DFT results

r2SCAN+rVV10 predicts that Ba4RhSe in C2/m has a Drude plasma energy ħΩ_p of 1.56 eV, a root-mean-square Fermi velocity of 2.82 ×10⁵ m/s, a product of resistivity and mean free path of 60.8 ×10⁻¹⁶ Ω m², a minimum plasma frequency of 1.51 eV, a ħω_p (max) of 1.61 eV and a resistivity–mean free path product along the best axis of 57.7 ×10⁻¹⁶ Ω m².